When B2 RuZr is calculated with r2SCAN (remark: without LO-TO splitting), the highest-frequency Γ mode without LO–TO splitting is 188 cm-1.
When Sm3WO6(BO3) (P63) is calculated with r2SCAN (remark: signs depend on the cell's orientation), the ionic contribution to the electro-optic coefficient r33 is 1.68 pm/V, the ionic contribution to the electro-optic coefficient r41 is -0.10 pm/V, the ionic contribution to the electro-optic coefficient r51 is 0.00 pm/V and the ionic contribution to the electro-optic coefficient r13 is 0.10 pm/V.
When Sr2InRuO6 (strontium indium ruthenium oxide) (P2_1/c) (temp. 600 K) is calculated with r2SCAN, the median mean free path (MFP) of heat-conducting phonons is 9.4 nm, the median group speed of heat-conducting phonon modes is 3.0 km/s and the thermal-conductivity-weighted median phonon lifetime is 3.1 ps.
We ran r2SCAN on Zr6C5O (C2/m) and found that its superconducting critical temperature Tc at μ* = 0.10 is 1.0 K and its superconducting critical temperature Tc at μ* = 0.16 is 0.00 K.
When Ba3Y2TcO9 (barium yttrium technetium oxide) (P-3m1) is calculated with r2SCAN (remark: has imaginary modes; may be too low, without LO-TO splitting), the maximum phonon wavenumber is 775 cm-1.
We ran r2SCAN+SOC on RhSbS (P2_13) (remark: The undoped crystal's own electrons and holes change the coefficient by 10 μV/K or more up to 10¹⁸ per cm³ at 900 K, and the second set's often at heavier doping and lower temperature too. Those values hang on the gap, and on giving electrons and holes the same relaxation time. r2SCAN usually makes a gap too narrow. HSE06 gives these bands a gap of 1.43 eV) and found that its electrical conductivity per relaxation time σ/τ of the undoped material at 600 K is 0.0010 ×10¹⁸ per Ω m s and its electrical conductivity per relaxation time σ/τ of the undoped material at 900 K is 0.048 ×10¹⁸ per Ω m s.
We ran r2SCAN+U on MgFeIrO6 (magnesium iron iridium oxide) (P-31c) and found that its average on-site harmonic force constant for magnesium is 191 N/m, its average on-site harmonic force constant for iron is 140 N/m, its average on-site harmonic force constant for iridium is 730 N/m and its average on-site harmonic force constant for oxygen is 211 N/m.
When V3GeC (Cmcm) is calculated with r2SCAN, the ħω_p is 3.1 eV, the vF,rms is 0.28 ×10⁶ m/s, the electron–phonon coupling-weighted log-average phonon energy ħω_log is 25 meV, the α²F(ω)/ω-weighted RMS phonon energy is 34 meV, the EPC constant λ × second moment of the phonon energy ⟨ω²⟩ is 520 meV² and the energy below which phonons contribute 50% of the EPC constant λ is 27 meV.
We ran r2SCAN+U+rVV10 on Rb3W2Cl9 (rubidium tungsten chloride) (P6_3/mmc) (temp. 300 K) and found that its phonon frequency below which 50% of the heat is carried for a grain size of 100 nm is 27 cm-1 and its phonon frequency below which 90% of the heat is carried for a grain size of 100 nm is 64 cm-1.
We ran r2SCAN on half-Heusler TiIrSb (F-43m) (at 600 K) and found that its third-order anharmonic force in classically sampled thermal configurations as a percent of the harmonic force is 19, its % of heat-carrying phonon scattering from 4ph processes is 7 and its coherence contribution to lattice thermal conductivity in percent is 1.
When Ca2Ag3TaO6 (calcium silver tantalum oxide) (C2/m) is calculated with r2SCAN, the electronic dielectric constant is 4.89, the lattice contribution to the static dielectric constant is 5.65, the refraction index is 2.21, the birefringence δ is 0.041, the reflectance R (hν < Eg) is 0.142 and the electronic polarizability is 24.7 Å³ per formula unit.
We ran r2SCAN on Mg2CdZnS4 (magnesium cadmium zinc sulfide) (I-42m) (remark: signs depend on the cell's orientation) and found that its frequency-doubling coefficient d14 is -5.26 pm/V.